First-principles data

Calculations on Ca/Nb co-substituted wurtzite GaN with cation-site fractions of 8.33% Ca and 4.17% Nb (stress-free, one quasi-random Ga42Ca4Nb2N48 cell) with r²SCAN+rVV10 (remark: not checked against measurements) yield a static dielectric tensor component ε11 = ε22 at constant strain (3 ∥ c) of 10.38 and a static k value along c at fixed strain of 11.61.

Calculations on the reaction SiHCl3* → SiHCl2* + Cl* on Si-terminated TaSi2(10-12) precovered with 7.9 Cl per nm² (1.53 nm² cell) with rev-vdW-DF2 (remark: this method missed its lab check on clean surfaces' barriers; the layer has a lower arrangement that the search missed; the surface itself rearranges; counts from the reactant's rearranged layer; the top may be too high, as its layer is in a higher form than the reactant's; may include a further rebuilding of the surface; it binds differently on the clean surface) yield a transition-state destabilization relative to the clean surface, both energies referenced to the gas (positive = less stable) of 1.47 eV.

Calculations on a surface Ga atom (bonded to 3 N, and to F of the adsorbate; 0.1 Å below the adsorbate-free surface's top heavy atom) beside intact adsorbed XeF2 on bare GaN(10-10) (coverage 1.01 per nm²) with r²SCAN+rVV10 (remark: at best metastable, as a reacted form is lower) yield a distance from Ga to its nearest bonded N neighbour of 1.83 Å, a longest Ga–N bond of 1.94 Å and a distance from surface Ga to the bonded F atom of the adsorbate of 1.95 Å.

Calculations on the O_{i}-Zr_{Si} complex in alpha-quartz SiO2 [P3221] (net spin 0 μB at charge 0 and 1 μB at charge -1) with HISS + one-dimensional multiphonon theory with HSE06 coupling (remark: a lower electronic state was found; the carrier changes its orbital on the way; one vibration describes it poorly; from an extrapolated curve; such values missed their lab check badly, and real capture can be far faster) yield an electron-capture cross section of the 0 charge state at 300 K, direct multiphonon process of 1.8e-16 cm².

With r²SCAN with semicore states, we obtain for a Ga atom (bonded to 4 O at 1.84 to 1.89 Å) in amorphous In-Ga-Zn oxide (In:Ga:Zn = 1:3:6) (defect-free, quenched sample 7) (remark: such values missed their lab check; a learned potential made the glass) a ⁷¹Ga QCC (C_Q) of 18.5 MHz.

With HSE06 ΔSCF on r²SCAN geometries, we obtain for a Zn atom (neighbours O at 1.90, 2.03, 2.06 and 2.20 Å; H at 1.73 Å; nearest metal Zn at 2.93 Å; 1.73 Å from the defect) at interstitial H (charge -1; as H on metal; nearest metals Zn at 1.7 Å, Zn at 1.9 Å, In at 2.3 Å, Ga at 2.4 Å and Zn at 3.1 Å) in amorphous In-Ga-Zn-O (In:Ga:Zn = 5:1:3) (remark: not checked against measurements; a learned potential made the glass; usually not the lowest form at this charge; without the cell's charged background, about 0.2 eV higher per unit of positive charge) a Zn 2p core-level binding energy shift relative to the Zn average in the defect-free film of 0.09 eV.

With rev-vdW-DF2, we obtain for a bilayer of H-WSTe (Te-W-S from the bottom) on H-WSTe (S-W-Te from the bottom) in AbA BaB stacking (sites lettered from the bottom, anions in capitals) (remark: not checked against measurements) a valence band edge referenced to the upper vacuum level of -5.919 eV and a conduction band edge with respect to the vacuum level above the slab of -4.880 eV.

Calculations on the O atom (of those within 4 Å) whose 1s level changes most at interstitial H (charge -1) in amorphous Ga-Zn-O with Ga:Zn = 2:1 with r²SCAN ΔSCF (remark: not checked against measurements; a learned potential made the glass; without the cell's charged background, about 0.2 eV higher per unit of positive charge; some sites include a lasting rearrangement of the glass; most sites probably have a lower form) yield an O 1s core-level binding energy shift relative to the O average in the defect-free film, averaged over the 4 sites bonded to 1 Ga and 2 Zn of -0.72 eV.